Simulation summary

TbOF (space group P4/nmm) / DFT (PBEsol) / crystal density: 9.172 g/cm3 / nearest-neighbor distance averaged over all atoms: 2.291 Å / a: 3.394 Å / cell length c: 6.097 Å / mean O-site bond distance (CN = 13): 2.691 Å; vs experiment: TbOF (phase not stated): density = 7.89 g/cm³